## Zn2SnO4 (P4122) with Ce on 3.12% of the Zn sites (7.7×10²⁰ cm⁻³), periodic array of neutral dopants, site beside 4 O, at the undoped r2SCAN lattice, site symmetry 2
r²SCAN results
remark: not checked against measurements; the relaxation didn't fully converge
mean nearest-neighbor distance of Ce: 2.203 Å
shortest nearest-neighbor distance of Ce: 2.183 Å
longest nearest-neighbor distance of Ce: 2.223 Å
displacement of Ce from the lattice site: 0.04 Å
magnetic moment per dopant: 0.95 μB
mean nearest-neighbor distance of the replaced atom in the undoped host: 1.994 Å